We ran r2SCAN shifted to the HSE06 gap on calcium lanthanum silver sulfide (CaLaAgS3) (#63) and found that its onset of direct absorption at 1 per μm is 3.03 eV, its calculated onset above band gap is 0.40 eV, its onset of direct absorption at 10 per μm is 3.67 eV, its direct absorption at 589 nm is 0.00 per μm and its efficiency of an ideal solar cell 0.5 μm thick by direct absorption is 4.2 %.

When Zr6TiSb2 (P-62m) is calculated with r²SCAN, the electrons outside the atoms per formula unit is 0.04.

We ran r²SCAN on intermetallic Sr2Rh2Ir (#71) and found that its states at Fermi level with spin-orbit coupling is 0.59 per eV per atom.

We ran r²SCAN on Mn3FeN (Pm-3m) and found that its nearest neighbours (Mn–N) is 1.96 Å and its nearest neighbours (Mn–Fe) is 2.77 Å.

When sodium chromium selenide (NaCr5Se8) (#12) is calculated with r²SCAN, the mean Bader charge (Na) is 0.90 e, the mean Bader charge (Cr) is 1.25 e and the mean Bader charge (Se) is -0.90 e.

We ran r²SCAN on Yb(CH3ON)2(HCO2)3 (C2) and found that its electrons per atom (filled shells, N 2p) is 4.1, its band centre from the valence band top (filled shells, N 2p) is -5.33 eV, its electrons per atom (filled shells, H 1s) is 0.7, its band centre from the valence band top (filled shells, H 1s) is -6.13 eV, its electrons per atom (filled shells, Yb 5d) is 1.1 and its band centre from the valence band top (filled shells, Yb 5d) is -4.48 eV.

We ran r²SCAN on Cr4P3 (C2/m) and found that its magnetic moment is 0.00 μB per atom.

When thallium calcium titanium chloride (TlCaTiCl6) (#15) is calculated with r2SCAN+U+rVV10, the mean Bader basin volume (Tl) is 32.4 Å³, the mean Bader basin volume (Ca) is 13.2 Å³, the mean Bader basin volume (Ti) is 9.6 Å³ and the mean Bader basin volume (Cl) is 33.4 Å³.

When Tb3NS3 (Pnma) is calculated with r²SCAN, the elastic constant (C44) is 48.6 GPa, the elastic constant (C55) is 43.1 GPa and the elastic constant (C66) is 26.1 GPa.

When sodium lanthanum plutonium telluride (Na3LaPu2Te6) (#12) is calculated with r2SCAN+rVV10, the other spins edge below the valence band top is 0.79 eV and the other spins edge above the conduction band bottom is 0.97 eV.

We ran HSE on CdO2Cl2 (#12) and found that its calculated least direct gap is 4.97 eV.

When intermetallic La3Au2In4 (#12) is calculated with r²SCAN, the calculated band gap is 0.00 eV.

We ran r²SCAN on potassium lithium rhenium fluoride (KLiReF6) (#163) and found that its energy above hull is 20 meV/atom, its cohesive energy is 4.44 eV/atom, its density is 4.12 g/cm³ and its formation energy with spin-orbit coupling is -2.737 eV/atom.

When strontium magnesium niobium oxide (Sr4MgNb3O12) (#229) is calculated with r²SCAN, the bulk modulus is 163 GPa.

We ran r²SCAN on Sc2Zn3Ga2 (C2/m) and found that its resistivity times mean free path along worst axis is 19.4 ×10⁻¹⁶ Ω m².

We ran r2SCAN+U on MnCaO2Cl (#12) and found that its nearest neighbours (Mn–O) is 1.87 Å, its nearest neighbours (Ca–O) is 2.29 Å and its nearest neighbours (Ca–Cl) is 2.84 Å.